| compound | space group | case | functional | result | observed |
|---|---|---|---|---|---|
| ruthenium vanadium fluoride RuVF6 | P-1 | - | r2SCAN+U | computed direct band gap 0.67 eV | - |
| Fe2RuC6N6 | P-31m | - | r2SCAN meta-GGA | net spin moment 0.00 Bohr magnetons per atom | - |
| niobium manganese iron boride Nb2Mn2FeB2 | Pmmn | - | r2SCAN meta-GGA | net spin moment 0.00 Bohr magnetons per atom | - |
| strontium vanadium oxide SrV2O6 | C2/m | NM calculation | r2SCAN+rVV10 | ρ_calc 4.12 g/cm^3; cohesive energy 5.86 eV/atom | - |
| tantalum tungsten carbide TaWC2 | P6_3mc | - | r2SCAN meta-GGA | ΔHf -0.37 eV/atom | - |
| lanthanum yttrium iodide La2YI3 | P6_322 | - | r2SCAN+rVV10 | ρ_calc 6.54 g/cm^3; cohesive energy 4.02 eV/atom; Fermi-level density of states 0.36 per eV per atom | - |
| Li2CuN | P-3m1 | - | HSE06 hybrid DFT | computed E_gap 0.43 eV | - |
| rubidium lanthanum sulfide RbLaS2 | R-3m | - | an optimally tuned hybrid (PBE-based, with a spin-orbit correction) | computed energy difference ΔEg between the smallest direct and fundamental band gaps using the optimally tuned (OT) hybrid 0.27 eV | - |
| EuZnSn intermetallic | Imm2 | - | r2SCAN+rVV10 | cell volume per atom 24.6 Å3/atom | - |
| PbCoSe2O6 | P2_1 | - | r2SCAN+U | ρ_calc 6.17 g/cm^3 | PbCoSe2O6 (α, orthorhombic): density = 6.205 g/cm³ (single crystal, calculated from X-ray cell) |
| Fe8Rh3Al intermetallic | Pm | - | r2SCAN meta-GGA | ΔHf -0.27 eV/atom | - |
| ScGeTe | P4/nmm | - | GGA-PBE | net spin moment 0.00 Bohr magnetons per atom | - |
| Hf2BSe | P6_3/mmc | - | r2SCAN meta-GGA | ρ_calc 10.98 g/cm^3; energy above the lowest-energy combination of other phases -103 meV atom⁻¹; cohesive energy 6.55 eV/atom; Fermi-level density of states 0.38 per eV per atom | - |
| scandium magnesium boride ScMgB | P-3m1 | - | r2SCAN meta-GGA | bulk modulus B 76 GPa | - |
| Mn5Co3Sb4 | P-43m | metal: Li, role: anode | r2SCAN meta-GGA | V_avg (vs. Li, lower cutoff 0.05 V) 0.88 V; specific capacity for lithium down to 0.05 V 343 mAh/g; volume expansion on discharge to 0.05 V vs. Li metal 103 % | - |
| barium titanium niobium sulfide Ba2TiNbS6 | P-6m2 | - | r2SCAN+rVV10 | net spin moment 0.00 Bohr magnetons per atom | - |
| sodium chromium titanium oxide NaCrTi3O8 | Cm | - | r2SCAN+U | ρ_calc 3.99 g/cm^3; energy above the lowest-energy combination of other phases 3 meV atom⁻¹ | - |
| potassium iron thorium oxide KFeThO4 | P4/nmm | - | r2SCAN+U | cell volume per atom 14.5 Å3/atom | - |
| rubidium aluminum niobium oxide RbAl2NbO6 | P-31m | - | a learned potential, which relaxed it where DFT didn't | relaxed volume (MLIP only) 15.07 Å3/atom; formation energy ΔEf predicted by a machine-learned interatomic potential (MLIP) for its own relaxed structure -2.929 eV/atom; distance to the convex hull for the structure optimised solely with a machine-learnt potential 178 meV atom⁻¹ | - |
| silver copper fluoride Ag3CuF5 | P4/mbm | - | r2SCAN meta-GGA | net spin moment 0.00 Bohr magnetons per atom | - |
| strontium calcium manganese oxide SrCaMn2O6 | P-6m2 | - | r2SCAN+U | ρ_calc 4.65 g/cm^3 | - |
| titanium niobium antimonide Ti3Nb3Sb2 | R32 | - | GGA-PBE | cell volume per atom 18.1 Å3/atom | - |
| clinopyroxene ZnSiO3 | C2/c | - | r2SCAN meta-GGA | ρ_calc 4.24 g/cm^3; energy above the lowest-energy combination of other phases 28 meV atom⁻¹; cohesive energy 5.40 eV/atom | ZnSiO3 (ilmenite, R-3): density = 5.253 g/cm³ (X-ray density, powder X-ray diffraction) |
| beta-FeNaO2 | - | - | r2SCAN meta-GGA | ρ_calc 3.42 g/cm^3; cohesive energy 4.65 eV/atom | density = 3.36 g/cm³ (β, orthorhombic, calculated from X-ray cell) |